{"formula": "AuRhGeS₄", "sg": "Imma, #74", "xc": "DFT-PBEsol", "electron band mass [m_0]": 0.33}